DFT results

Q: What does DFT-PBEsol give for SbAlPAs (R3m)?
A: The density of states within about 0.2 eV of the Fermi energy is 0.355 states/eV per atom.

Task: estimate the DFT-PBEsol result for TlCu4S3 (P4/mmm).
Answer: density of states within about 0.2 eV of the Fermi energy 0.439 states/eV per atom

Q: What does DFT-PBEsol give for GePbCSn (P3m1)?
A: The density of states within about 0.2 eV of the Fermi energy is 0.284 states/eV per atom.

Task: estimate the WC result for a sheet of MoReS4 (+3% biaxial strain in its plane).
Answer: density of states within about 0.2 eV of the Fermi energy 0.572 states/eV per atom

Q: What does DFT-PBE give for Ag2GaAl3 (Pmmm) (at 3 GPa)?
A: The density of states within about 0.2 eV of the Fermi energy is 0.385 states/eV per atom.

Q: What does optB88-vdW give for PtPdSi2 (P21/m)?
A: The density of states within about 0.2 eV of the Fermi energy is 0.256 states/eV per atom.

Q: What does DFT (LDA) give for WGeSi (Cmcm) (+1.6% uniaxial strain along [100], other dimensions held) (remark: doubtful)?
A: The density of states within about 0.2 eV of the Fermi energy is 0.154 states/eV per atom.

Task: estimate the DFT-PBE result for Ag2SeP (R-3m).
Answer: density of states within about 0.2 eV of the Fermi energy 0.539 states/eV per atom and mean carrier speed at the Fermi energy 6.740 10⁵ m/s